## amorphous In-Ga oxide (In:Ga = 3:1), Ga atom (bonded to 4 O; 3.35 Å from the defect) at an O vacancy holding one H (charge +1; as H on metal; the missing O was bonded to 2 In and 2 Ga; nearest metals Ga at 2.0 Å, In at 2.1 Å, Ga at 2.3 Å, In at 2.7 Å and Ga at 3.3 Å)
DFT-r2SCAN results
remark: not checked against measurements; a learned potential made the glass; without the cell's charged background, about 0.2 eV higher per unit of positive charge; with the core hole its sign may differ
initial-state Ga 1s binding-energy shift (relative to its element's mean in the defect-free film): 0.04 eV
initial-state Ga 1s binding-energy shift (relative to the same atom without the defect): 0.05 eV